Simulation summary

* Fe4BN5 (space group I-4, tetragonal), double counting: fixed, kelvin: 600: PBEsol+DMFT at 600 K with a fixed double counting mean lasting moment of the Fe atoms by DMFT 0.8 μB
* U2Co5B4 (space group Fmmm, orthorhombic), compare: mixture: LDA against the same mixture energy in LDA above the mixture of its competing phases 70 meV per atom